{"formula": "GaSb", "case": "Te atom occupying a Sb lattice site (TeSb), charge +1, no free-carrier scattering", "xc": "r2SCAN + T-matrix and Boltzmann transport", "remark": "this method missed its lab check on dopants that give free carriers; the defect's scattering is probably a little low", "lattice thermal conductivity κL (300 K, 1e17 defects/cm³) [W m⁻¹ K⁻¹]": 36.2, "lattice thermal conductivity (LTC) with 1 × 10^18 defects/cm^3 at T = 300 K [W m⁻¹ K⁻¹]": 36.2, "κ_lat(300 K) at a defect concentration of 1×10¹⁹ cm⁻³ [W m⁻¹ K⁻¹]": 35.8, "lattice thermal conductivity (LTC) with 1 × 10^20 defects/cm^3 at T = 300 K [W m⁻¹ K⁻¹]": 32.3, "kL (300 K, defect conc. 1e21 cm⁻³) [W m⁻¹ K⁻¹]": 19.4}
{"formula": "c-BN", "case": "O interstitial (Oᵢ), charge -2, no free-carrier scattering, 1e20 defects/cm³", "xc": "r2SCAN + T-matrix and Boltzmann transport", "remark": "this method missed its lab check on dopants that give free carriers; the defect's scattering is probably a little low", "phonon thermal conductivity kph at 300 K for a Casimir length of 20 nm [W m⁻¹ K⁻¹]": 45.0, "phonon thermal conductivity kph at 300 K for a Casimir length of 100 nm [W m⁻¹ K⁻¹]": 90.9, "phonon thermal conductivity kph at 300 K for a Casimir length of 1000 nm [W m⁻¹ K⁻¹]": 158}